Relaxed structures from a DFT study of P on Si's site next to S on C's site in SiC (P63mc)

They can include metastable forms and reference structures, such as a clean host or a free molecule. Learned potentials proposed many of the starting structures, and made any amorphous part.

A periodic cell (C199PSSi199, charge +2, net moment 1 μB), relaxed in DD-r2SCAN (15.1% exact exchange):
400
Lattice="15.3472 0 0 -7.6736 13.291 0 0 0 20.0951" pbc="T T T"
Si 9.208 0.001 -0.001
Si 12.277 0.001 -0.001
Si -1.536 2.659 -0.001
Si 7.674 2.659 -0.001
Si 10.742 2.658 0
Si -3.07 5.316 -0.001
Si -0.001 5.317 0
Si 3.069 5.318 0
Si 6.139 5.317 0
Si 9.208 5.316 -0.001
Si 1.535 7.975 -0.001
Si 4.603 7.975 -0.001
Si 3.069 10.634 -0.001
C 3.069 0.001 1.88
C 6.14 0.001 1.881
C 9.208 0 1.884
C 12.277 0 1.884
C 15.345 0.001 1.881
C -1.536 2.658 1.884
C 1.533 2.659 1.881
C 4.605 2.659 1.881
C 7.673 2.658 1.884
C 10.742 2.658 1.885
C -3.07 5.315 1.884
C -0.001 5.316 1.884
C 3.069 5.316 1.885
C 6.139 5.316 1.884
C 9.208 5.315 1.884
C -1.535 7.972 1.881
C 1.534 7.975 1.884
C 4.603 7.975 1.884
C 7.673 7.972 1.881
C 10.742 7.972 1.88
C -3.069 10.632 1.879
C 0.001 10.634 1.881
C 3.069 10.634 1.884
C 6.136 10.634 1.881
C 9.206 10.632 1.879
Si -0.001 1.773 2.507
Si 3.069 1.778 2.498
Si 6.139 1.773 2.507
Si 9.208 1.772 2.51
Si 12.277 1.772 2.51
Si -1.535 4.43 2.51
Si 1.534 4.431 2.508
Si 4.604 4.431 2.508
Si 7.673 4.43 2.51
Si 10.742 4.429 2.51
Si -3.069 7.087 2.507
Si 0.001 7.087 2.508
Si 3.069 7.089 2.509
Si 6.137 7.087 2.508
Si 9.207 7.087 2.507
Si -4.605 9.743 2.496
Si -1.53 9.743 2.497
Si 1.536 9.746 2.508
Si 4.602 9.746 2.508
Si 7.667 9.743 2.497
Si -6.142 12.406 2.496
Si -3.067 12.406 2.496
Si 0.001 12.405 2.507
Si 3.069 12.405 2.51
Si 6.137 12.405 2.507
C 0 1.772 4.403
C 3.069 1.782 4.391
C 6.138 1.772 4.403
C 9.207 1.772 4.403
C 12.278 1.772 4.403
C -1.535 4.429 4.402
C 1.534 4.43 4.402
C 4.603 4.43 4.402
C 7.673 4.43 4.402
C 10.743 4.429 4.402
C -3.069 7.087 4.401
C 0.002 7.086 4.4
C 3.069 7.088 4.4
C 6.136 7.086 4.4
C 9.207 7.087 4.401
C -4.605 9.743 4.391
C -1.525 9.74 4.389
C 1.536 9.746 4.4
C 4.602 9.746 4.4
C 7.663 9.74 4.389
C -6.141 12.404 4.392
C -3.068 12.404 4.392
C -0.001 12.404 4.403
C 3.069 12.405 4.403
C 6.139 12.404 4.403
Si 3.069 0.015 4.97
Si 6.141 0.001 5.013
Si 9.209 0.001 5.02
Si 12.276 0.001 5.02
Si 15.344 0.001 5.013
Si 1.532 2.662 5.015
Si 4.606 2.662 5.015
Si 7.675 2.659 5.02
Si 10.742 2.658 5.02
Si 13.81 2.659 5.02
Si 0 5.315 5.018
Si 3.069 5.318 5.017
Si 6.138 5.315 5.018
Si 9.208 5.313 5.019
Si 12.277 5.313 5.019
Si -1.531 7.968 5.013
Si 1.536 7.974 5.018
Si 4.602 7.974 5.018
Si 7.669 7.968 5.013
Si 10.742 7.969 5.013
Si -3.054 10.621 4.973
Si 0.005 10.631 5.014
Si 3.069 10.633 5.018
Si 6.132 10.631 5.014
Si 9.192 10.621 4.973
C 3.069 0.01 6.874
C 9.206 0 6.908
C 12.279 0 6.908
C -1.533 2.657 6.908
C 1.537 2.656 6.91
C 4.601 2.656 6.91
C 7.671 2.657 6.908
C 10.742 2.657 6.907
C -3.069 5.314 6.907
C 0.002 5.315 6.905
C 3.069 5.319 6.904
C 6.136 5.315 6.905
C 9.207 5.314 6.907
C -1.531 7.971 6.903
C 1.536 7.974 6.905
C 4.602 7.974 6.905
C 7.669 7.971 6.903
C 10.742 7.972 6.91
C -3.052 10.619 6.874
C 0.002 10.629 6.904
C 3.069 10.632 6.905
C 6.136 10.629 6.904
C 9.19 10.619 6.874
C -7.67 13.289 6.914
C -1.539 13.289 6.914
Si -4.605 11.507 7.267
Si 1.535 0.89 7.51
Si 4.602 0.89 7.51
Si 7.676 0.889 7.533
Si 10.742 0.887 7.534
Si 13.809 0.889 7.533
Si -0.003 3.547 7.534
Si 6.141 3.547 7.534
Si 9.209 3.542 7.534
Si 12.276 3.542 7.534
Si 3.069 3.555 7.532
Si -1.533 6.195 7.531
Si 1.535 6.203 7.533
Si 4.603 6.203 7.533
Si 7.671 6.195 7.531
Si 10.742 6.193 7.534
Si -3.063 8.843 7.52
Si 9.201 8.843 7.52
Si 0.005 8.856 7.531
Si 3.069 8.86 7.534
Si 6.133 8.856 7.531
Si -1.522 11.515 7.52
Si 1.539 11.519 7.531
Si 4.599 11.519 7.531
Si 7.659 11.515 7.52
C 1.539 0.91 9.435
C 4.599 0.91 9.435
C 7.66 0.886 9.426
C 10.742 0.886 9.426
C 13.825 0.886 9.426
C 9.207 3.539 9.426
C 12.278 3.539 9.426
C -0.004 3.552 9.426
C 3.069 3.565 9.423
C 6.142 3.552 9.426
C -1.532 6.188 9.423
C 1.533 6.206 9.426
C 4.605 6.206 9.426
C 7.67 6.189 9.423
C 10.742 6.196 9.425
C -3.052 8.823 9.422
C 9.19 8.823 9.422
C 0.004 8.856 9.426
C 3.069 8.862 9.426
C 6.134 8.856 9.426
S -4.605 11.55 9.436
C -1.508 11.511 9.424
C 1.543 11.522 9.424
C 4.595 11.522 9.424
C 7.645 11.511 9.424
Si 9.209 0.001 10.05
Si 12.276 0.001 10.05
Si 10.742 2.657 10.05
Si 9.207 5.308 10.05
Si 12.278 5.308 10.05
Si 3.069 10.631 10.05
Si -1.535 2.662 10.052
Si 1.532 2.715 10.069
Si 4.605 2.715 10.069
Si 7.673 2.662 10.052
Si 0.002 5.319 10.051
Si 3.069 5.335 10.051
Si 6.136 5.319 10.051
Si -1.508 7.938 10.052
Si 7.645 7.938 10.052
Si 1.541 7.973 10.051
Si 4.597 7.973 10.051
Si 10.742 7.952 10.057
Si -2.857 10.496 10.133
Si 8.995 10.496 10.133
Si 0.04 10.622 10.053
Si 6.097 10.622 10.053
Si -1.522 13.282 10.065
Si 7.66 13.282 10.065
P 3.069 0.521 10.24
C -0.001 0.002 11.933
C 3.069 0.024 11.943
C 6.138 0.002 11.933
C 9.207 0.001 11.931
C 12.278 0.001 11.931
C -1.536 2.659 11.932
C 1.524 2.675 11.945
C 4.613 2.675 11.945
C 7.674 2.659 11.932
C 10.742 2.658 11.932
C -3.07 5.315 11.931
C -0.002 5.32 11.933
C 3.069 5.321 11.935
C 6.14 5.32 11.933
C 9.208 5.315 11.931
C -1.531 7.97 11.935
C 1.535 7.976 11.934
C 4.603 7.976 11.934
C 7.669 7.97 11.935
C 10.742 7.969 11.932
C 0.005 10.631 11.935
C 3.069 10.634 11.932
C 6.133 10.631 11.935
C -3.055 10.619 11.955
C 9.193 10.619 11.955
Si -0.007 1.784 12.572
Si 3.069 1.83 12.589
Si 6.145 1.784 12.572
Si 9.21 1.774 12.565
Si 12.275 1.774 12.565
Si -1.535 4.432 12.566
Si 1.53 4.448 12.575
Si 4.608 4.448 12.575
Si 7.673 4.432 12.566
Si 10.742 4.428 12.564
Si -3.066 7.08 12.568
Si 0.005 7.086 12.569
Si 3.069 7.092 12.568
Si 6.132 7.086 12.569
Si 9.204 7.08 12.568
Si -4.605 9.725 12.574
Si -1.506 9.728 12.593
Si 1.542 9.745 12.569
Si 4.596 9.745 12.569
Si 7.644 9.728 12.593
Si -6.163 12.402 12.567
Si -3.046 12.402 12.567
Si 0.009 12.404 12.568
Si 3.069 12.406 12.564
Si 6.129 12.404 12.568
C -4.605 9.747 14.45
C -6.134 12.409 14.442
C -3.075 12.409 14.442
C 0 1.774 14.454
C 3.069 1.784 14.462
C 6.138 1.774 14.454
C 9.208 1.773 14.451
C 12.277 1.773 14.451
C -1.535 4.432 14.452
C 1.534 4.437 14.458
C 4.604 4.437 14.458
C 7.672 4.432 14.452
C 10.742 4.431 14.451
C -3.069 7.089 14.452
C 0 7.09 14.454
C 3.069 7.092 14.454
C 6.138 7.09 14.454
C 9.207 7.089 14.452
C -1.531 9.746 14.463
C 1.535 9.748 14.454
C 4.603 9.748 14.454
C 7.669 9.746 14.463
C -0.001 12.406 14.452
C 3.069 12.406 14.451
C 6.139 12.406 14.452
Si -0.003 0.004 15.075
Si 3.069 0.009 15.077
Si 6.141 0.004 15.075
Si 9.21 0.003 15.076
Si 12.275 0.003 15.076
Si 1.53 2.667 15.083
Si 4.608 2.667 15.083
Si 7.676 2.661 15.077
Si 10.742 2.659 15.075
Si 13.809 2.661 15.077
Si -0.002 5.319 15.079
Si 3.069 5.322 15.081
Si 6.14 5.319 15.079
Si 9.208 5.315 15.076
Si 12.277 5.315 15.076
Si -1.534 7.97 15.082
Si 1.535 7.976 15.079
Si 4.603 7.976 15.079
Si 7.671 7.97 15.082
Si 10.742 7.97 15.077
Si -6.139 10.633 15.077
Si -3.07 10.633 15.077
Si 0.005 10.635 15.082
Si 3.069 10.635 15.078
Si 6.133 10.635 15.082
C 0.001 0 16.954
C 3.069 0.002 16.953
C 6.137 0.001 16.954
C 9.208 0.001 16.956
C 12.277 0.001 16.956
C -1.535 2.659 16.957
C 1.533 2.661 16.96
C 4.605 2.661 16.96
C 7.673 2.659 16.957
C 10.742 2.659 16.956
C -3.07 5.317 16.956
C -0.001 5.318 16.959
C 3.069 5.319 16.96
C 6.139 5.318 16.959
C 9.208 5.317 16.956
C -4.605 7.976 16.955
C -1.535 7.975 16.959
C 1.534 7.976 16.958
C 4.604 7.976 16.958
C 7.673 7.975 16.959
C -6.139 10.635 16.954
C -3.07 10.635 16.954
C 0.001 10.634 16.959
C 3.069 10.634 16.957
C 6.137 10.634 16.959
Si 1.533 0.889 17.585
Si 4.605 0.889 17.585
Si 7.674 0.888 17.585
Si 10.742 0.888 17.586
Si 13.811 0.888 17.585
Si -0.003 3.547 17.588
Si 3.069 3.547 17.588
Si 6.14 3.547 17.588
Si 9.209 3.545 17.586
Si 12.276 3.545 17.586
Si -1.536 6.202 17.588
Si 1.534 6.204 17.588
Si 4.604 6.204 17.588
Si 7.674 6.202 17.588
Si 10.742 6.202 17.586
Si -3.07 8.861 17.585
Si 0 8.861 17.587
Si 3.069 8.862 17.587
Si 6.137 8.861 17.587
Si 9.208 8.861 17.585
Si -4.605 11.521 17.584
Si -1.534 11.52 17.585
Si 1.536 11.521 17.587
Si 4.602 11.521 17.587
Si 7.672 11.52 17.585
C 1.534 0.887 19.472
C 4.604 0.887 19.472
C 7.673 0.887 19.473
C 10.742 0.887 19.475
C 13.812 0.887 19.473
C -0.002 3.545 19.475
C 3.069 3.545 19.475
C 6.139 3.545 19.475
C 9.208 3.544 19.475
C 12.277 3.544 19.475
C -1.536 6.202 19.475
C 1.534 6.203 19.476
C 4.604 6.203 19.476
C 7.674 6.202 19.475
C 10.742 6.202 19.474
C -3.07 8.861 19.472
C 0 8.861 19.475
C 3.069 8.862 19.475
C 6.138 8.861 19.475
C 9.208 8.861 19.472
C -4.605 11.52 19.471
C -1.535 11.52 19.472
C 1.535 11.52 19.474
C 4.603 11.52 19.474
C 7.673 11.52 19.472
Si -0.002 0.001 20.091
Si 3.069 0.001 20.089
Si 6.14 0.001 20.091
Si 1.533 2.66 20.092
Si 4.605 2.66 20.092
Si -4.605 7.973 20.09
Si -1.535 7.973 20.092
Si 7.673 7.973 20.092
Si -6.14 10.633 20.089
Si -3.069 10.633 20.089
Si 0.001 10.634 20.092
Si 6.137 10.634 20.092

A periodic cell (C199PSSi199, charge +1), relaxed in DD-r2SCAN (15.1% exact exchange):
400
Lattice="15.3472 0 0 -7.6736 13.291 0 0 0 20.0951" pbc="T T T"
Si 9.208 0.001 -0.001
Si 12.277 0.001 -0.001
Si -1.536 2.659 -0.001
Si 7.674 2.659 -0.001
Si 10.742 2.658 0
Si -3.07 5.316 0
Si -0.001 5.317 0
Si 3.069 5.317 0
Si 6.139 5.317 0
Si 9.208 5.316 0
Si 1.534 7.975 -0.001
Si 4.604 7.975 -0.001
Si 3.069 10.634 -0.001
C 3.069 0.001 1.879
C 6.14 0.001 1.88
C 9.208 0 1.884
C 12.277 0 1.884
C 15.345 0.001 1.88
C -1.536 2.658 1.884
C 1.533 2.659 1.881
C 4.605 2.659 1.881
C 7.673 2.658 1.884
C 10.743 2.658 1.885
C -3.07 5.315 1.884
C -0.001 5.316 1.884
C 3.069 5.316 1.884
C 6.139 5.316 1.884
C 9.208 5.315 1.884
C -1.535 7.972 1.881
C 1.534 7.975 1.883
C 4.604 7.975 1.883
C 7.673 7.972 1.881
C 10.743 7.972 1.88
C -3.069 10.631 1.879
C 0.001 10.633 1.88
C 3.069 10.634 1.883
C 6.137 10.633 1.88
C 9.207 10.631 1.879
Si -0.001 1.773 2.509
Si 3.069 1.777 2.501
Si 6.139 1.773 2.509
Si 9.208 1.772 2.512
Si 12.277 1.772 2.512
Si -1.535 4.429 2.511
Si 1.534 4.43 2.51
Si 4.604 4.43 2.51
Si 7.673 4.429 2.511
Si 10.743 4.429 2.512
Si -3.069 7.086 2.508
Si 0.001 7.087 2.509
Si 3.069 7.089 2.509
Si 6.137 7.087 2.509
Si 9.207 7.086 2.508
Si -4.605 9.743 2.498
Si -1.53 9.743 2.499
Si 1.535 9.746 2.508
Si 4.602 9.746 2.508
Si 7.668 9.743 2.499
Si -6.142 12.405 2.498
Si -3.068 12.405 2.498
Si 0.001 12.405 2.508
Si 3.069 12.405 2.511
Si 6.137 12.405 2.508
C 0 1.771 4.402
C 3.069 1.78 4.391
C 6.138 1.771 4.402
C 9.207 1.772 4.403
C 12.278 1.772 4.404
C -1.534 4.429 4.403
C 1.535 4.43 4.401
C 4.603 4.43 4.401
C 7.672 4.429 4.403
C 10.743 4.429 4.403
C -3.069 7.086 4.401
C 0.002 7.086 4.4
C 3.069 7.089 4.398
C 6.136 7.086 4.4
C 9.207 7.086 4.401
C -4.605 9.742 4.392
C -1.525 9.739 4.389
C 1.536 9.746 4.4
C 4.602 9.746 4.4
C 7.663 9.739 4.389
C -6.141 12.403 4.392
C -3.068 12.403 4.392
C 0 12.403 4.401
C 3.069 12.405 4.402
C 6.138 12.403 4.401
Si 3.069 0.013 4.98
Si 6.141 0 5.016
Si 9.208 0 5.021
Si 12.277 0 5.021
Si 15.344 0 5.016
Si -1.535 2.658 5.023
Si 1.533 2.661 5.02
Si 4.605 2.661 5.02
Si 7.673 2.658 5.023
Si 10.743 2.657 5.023
Si 0.001 5.314 5.021
Si 3.069 5.319 5.017
Si 6.137 5.314 5.021
Si 9.207 5.313 5.021
Si 12.278 5.313 5.021
Si -1.531 7.968 5.016
Si 1.536 7.973 5.019
Si 4.602 7.973 5.019
Si 7.669 7.968 5.016
Si 10.743 7.969 5.016
Si -3.055 10.621 4.98
Si 0.005 10.631 5.015
Si 3.069 10.632 5.019
Si 6.133 10.631 5.015
Si 9.193 10.621 4.98
C 3.069 0.005 6.874
C 9.206 -0.001 6.908
C 12.279 -0.001 6.908
C -1.532 2.657 6.909
C 1.538 2.654 6.908
C 4.6 2.654 6.908
C 7.67 2.657 6.909
C 10.743 2.656 6.908
C -3.069 5.313 6.907
C 0.003 5.313 6.906
C 3.069 5.321 6.898
C 6.135 5.313 6.906
C 9.207 5.313 6.907
C -1.531 7.969 6.903
C 1.536 7.974 6.905
C 4.602 7.974 6.905
C 7.668 7.969 6.903
C 10.743 7.97 6.909
C -3.052 10.617 6.875
C 0.002 10.628 6.903
C 3.069 10.631 6.905
C 6.136 10.629 6.903
C 9.19 10.617 6.875
C -7.671 13.287 6.909
C -1.538 13.287 6.909
Si -4.605 11.504 7.296
Si 1.537 0.884 7.523
Si 4.601 0.884 7.523
Si 7.673 0.887 7.535
Si 10.743 0.886 7.535
Si 13.812 0.887 7.535
Si 0.002 3.544 7.544
Si 6.136 3.544 7.544
Si 9.207 3.54 7.537
Si 12.278 3.54 7.537
Si 3.069 3.557 7.533
Si -1.531 6.194 7.533
Si 1.536 6.203 7.535
Si 4.602 6.203 7.535
Si 7.669 6.194 7.533
Si 10.743 6.192 7.535
Si -3.063 8.843 7.523
Si 9.201 8.842 7.523
Si 0.005 8.856 7.533
Si 3.069 8.86 7.535
Si 6.133 8.856 7.533
Si -1.524 11.515 7.523
Si 1.538 11.518 7.532
Si 4.6 11.518 7.532
Si 7.662 11.515 7.523
C 1.521 0.902 9.422
C 4.617 0.902 9.422
C 7.66 0.883 9.426
C 10.743 0.885 9.426
C 13.825 0.883 9.426
C 9.206 3.537 9.427
C 12.279 3.537 9.427
C 0.002 3.553 9.432
C 3.069 3.588 9.411
C 6.136 3.553 9.432
C -1.531 6.188 9.424
C 1.532 6.21 9.426
C 4.606 6.21 9.426
C 7.669 6.188 9.424
C 10.743 6.192 9.426
C -3.051 8.816 9.422
C 9.188 8.817 9.422
C 0.004 8.856 9.426
C 3.069 8.863 9.426
C 6.134 8.856 9.426
C -1.508 11.505 9.424
C 1.542 11.521 9.424
C 4.596 11.521 9.424
C 7.646 11.505 9.424
S -4.605 11.563 9.446
Si 9.206 0.002 10.049
Si 12.279 0.002 10.049
Si 10.743 2.656 10.049
Si 3.069 5.336 10.049
Si 9.205 5.306 10.049
Si 12.28 5.306 10.049
Si 3.069 10.632 10.049
Si -1.526 2.662 10.05
Si 1.559 2.695 10.081
Si 4.579 2.695 10.081
Si 7.664 2.662 10.05
Si 0.004 5.314 10.051
Si 6.134 5.314 10.051
Si -1.509 7.937 10.052
Si 7.647 7.937 10.052
Si 1.539 7.973 10.051
Si 4.599 7.973 10.051
Si 10.743 7.95 10.055
Si -2.877 10.5 10.123
Si 9.015 10.5 10.123
Si 0.035 10.622 10.052
Si 6.103 10.622 10.052
Si -1.535 13.283 10.059
Si 7.672 13.283 10.059
P 3.069 0.752 10.326
C 0.002 0.002 11.932
C 6.136 0.002 11.932
C 9.207 0.001 11.931
C 12.278 0.001 11.931
C 7.677 2.658 11.933
C 10.742 2.657 11.932
C 13.808 2.658 11.933
C -0.003 5.325 11.935
C 3.069 5.323 11.937
C 6.141 5.325 11.935
C 9.207 5.314 11.932
C 12.278 5.314 11.932
C -1.53 7.97 11.935
C 1.535 7.978 11.935
C 4.602 7.978 11.935
C 7.668 7.97 11.935
C 10.742 7.967 11.932
C 0.005 10.631 11.935
C 3.069 10.635 11.932
C 6.133 10.631 11.935
C 3.069 0.002 11.962
C 1.506 2.69 11.962
C 4.632 2.69 11.962
C -3.053 10.614 11.952
C 9.19 10.614 11.952
Si -0.006 1.787 12.572
Si 3.069 1.825 12.55
Si 6.144 1.787 12.572
Si 9.209 1.774 12.562
Si 12.276 1.774 12.562
Si -1.533 4.431 12.564
Si 1.527 4.449 12.577
Si 4.611 4.449 12.577
Si 7.671 4.431 12.564
Si 10.742 4.428 12.562
Si -3.066 7.081 12.565
Si 0.004 7.088 12.568
Si 3.069 7.092 12.567
Si 6.133 7.088 12.567
Si 9.204 7.081 12.565
Si -4.605 9.728 12.569
Si -1.51 9.729 12.587
Si 1.541 9.746 12.567
Si 4.597 9.746 12.567
Si 7.648 9.729 12.587
Si -6.152 12.402 12.56
Si -3.057 12.402 12.56
Si 0.004 12.405 12.565
Si 3.069 12.407 12.562
Si 6.134 12.405 12.565
C -4.605 9.747 14.449
C -6.136 12.408 14.443
C -3.074 12.408 14.443
C -0.001 1.774 14.457
C 3.069 1.79 14.455
C 6.139 1.774 14.457
C 9.208 1.774 14.451
C 12.277 1.774 14.451
C -1.534 4.432 14.453
C 1.534 4.442 14.462
C 4.604 4.442 14.462
C 7.672 4.432 14.452
C 10.742 4.431 14.451
C -3.069 7.089 14.452
C 0 7.092 14.455
C 3.069 7.094 14.455
C 6.138 7.092 14.455
C 9.207 7.089 14.452
C -1.531 9.746 14.462
C 1.535 9.749 14.454
C 4.603 9.749 14.454
C 7.669 9.746 14.462
C -0.001 12.406 14.451
C 3.069 12.407 14.45
C 6.139 12.406 14.451
Si -0.001 0.004 15.073
Si 3.069 0.017 15.067
Si 6.139 0.004 15.073
Si 9.208 0.003 15.073
Si 12.277 0.003 15.073
Si -1.536 2.66 15.075
Si 1.536 2.666 15.077
Si 4.602 2.666 15.077
Si 7.674 2.66 15.075
Si 10.742 2.659 15.073
Si -3.07 5.315 15.074
Si -0.001 5.32 15.079
Si 3.069 5.324 15.082
Si 6.139 5.32 15.079
Si 9.207 5.315 15.074
Si -1.534 7.972 15.08
Si 1.535 7.977 15.077
Si 4.603 7.977 15.077
Si 7.672 7.972 15.08
Si 10.742 7.972 15.075
Si -6.139 10.636 15.074
Si -3.07 10.636 15.074
Si 0.004 10.636 15.079
Si 3.069 10.636 15.076
Si 6.134 10.636 15.079
C 0.001 0.001 16.955
C 3.069 0.003 16.951
C 6.137 0.001 16.954
C 9.208 0.001 16.955
C 12.277 0.001 16.955
C -1.536 2.66 16.957
C 1.532 2.662 16.96
C 4.605 2.662 16.96
C 7.674 2.66 16.957
C 10.742 2.659 16.956
C -3.07 5.317 16.956
C -0.002 5.319 16.96
C 3.069 5.32 16.962
C 6.14 5.319 16.96
C 9.208 5.317 16.956
C -4.605 7.976 16.955
C -1.536 7.975 16.959
C 1.534 7.977 16.959
C 4.604 7.977 16.959
C 7.673 7.975 16.959
C -6.139 10.635 16.953
C -3.07 10.635 16.953
C 0 10.635 16.958
C 3.069 10.635 16.957
C 6.138 10.635 16.958
Si 1.534 0.89 17.582
Si 4.604 0.89 17.582
Si 7.673 0.888 17.584
Si 10.742 0.888 17.584
Si 13.812 0.888 17.584
Si -0.002 3.546 17.587
Si 3.069 3.547 17.586
Si 6.139 3.546 17.587
Si 9.208 3.545 17.585
Si 12.277 3.545 17.585
Si -1.536 6.202 17.587
Si 1.534 6.204 17.588
Si 4.604 6.204 17.588
Si 7.674 6.202 17.587
Si 10.742 6.202 17.584
Si -3.07 8.862 17.583
Si 0 8.862 17.586
Si 3.069 8.862 17.586
Si 6.138 8.862 17.586
Si 9.208 8.862 17.583
Si -4.605 11.523 17.581
Si -1.535 11.521 17.584
Si 1.535 11.521 17.586
Si 4.603 11.521 17.586
Si 7.673 11.521 17.584
C 1.534 0.887 19.472
C 4.604 0.887 19.472
C 7.673 0.887 19.473
C 10.742 0.887 19.474
C 13.812 0.887 19.473
C -0.002 3.545 19.475
C 3.069 3.545 19.475
C 6.14 3.545 19.475
C 9.208 3.544 19.475
C 12.277 3.544 19.475
C -1.536 6.202 19.475
C 1.534 6.203 19.477
C 4.604 6.203 19.477
C 7.674 6.202 19.475
C 10.742 6.202 19.474
C -3.07 8.861 19.472
C -0.001 8.861 19.474
C 3.069 8.862 19.475
C 6.139 8.861 19.474
C 9.208 8.861 19.472
C -4.605 11.52 19.471
C -1.535 11.52 19.472
C 1.535 11.52 19.474
C 4.603 11.52 19.474
C 7.673 11.52 19.472
Si -0.001 0.001 20.091
Si 3.069 0.002 20.089
Si 6.139 0.001 20.091
Si 1.533 2.66 20.092
Si 4.605 2.66 20.092
Si -4.605 7.973 20.091
Si -1.535 7.974 20.092
Si 7.673 7.974 20.092
Si -6.14 10.633 20.089
Si -3.07 10.633 20.089
Si 0.001 10.634 20.091
Si 6.137 10.634 20.091
